Calculated properties

CaMgSb (No. 139)
functional: PET-OMAD-S (machine-learned potential)
remark: without LO-TO splitting
highest zone-center phonon: 246 cm-1

BrHOPb (No. 186)
functional: SevenNet-l3i5 (machine-learned potential)
volume: 21.0 Å³/atom

tantalum(V) oxide (Ta2O5) (No. 59), ε_biax = -0.8% in the (100) plane
functional: HSE06+BSE
refractive index at 589 nm with excitons: 2.326
experiment: unstrained Ta2O5 (phase not stated): refractive index 2.27 (at 488 nm)

MgCd3S2Se2 (R3m), at 6 GPa
functional: r2SCAN meta-GGA
change in volume: -8.610 %

In2SbSe (No. 123)
functional: WC
lowest optical phonon at the zone centre (negative if imaginary): 15.89 cm⁻¹

Hf2IrO8V (No. 35)
functional: DFT-LDA
density of states within about 0.4 eV of the Fermi level: 0.190 states/eV per atom

NiSnO3 (R-3), -1.5% uniaxial strain along [11-20]
functional: DFT (PBEsol)
largest spin moment on one atom: 1.567 μB
energy relative to the unstrained cell: 1.562 meV/atom
uniaxial stress, positive in tension: -2.992 GPa

NbNiRu2 (No. 123)
functional: HSE03
volume: 13.5 Å³/atom

Cu5NiPt2 (No. 139), ε_biax = -2% in the (100) plane
functional: HSE06 hybrid DFT
energy relative to the unstrained cell: 8.536 meV/atom
mean in-plane stress, positive in tension: -5.776 GPa

Y2WMo (P4mm)
functional: r2SCAN meta-GGA
formation energy: 0.23 eV/atom

Al2Rh3Y (No. 191)
functional: WC
density of states within about 0.2 eV of the Fermi level: 0.536 states/eV per atom

KRb3AuICl2 (Pm)
functional: DFT (PBEsol)
volume: 38.4 Å³/atom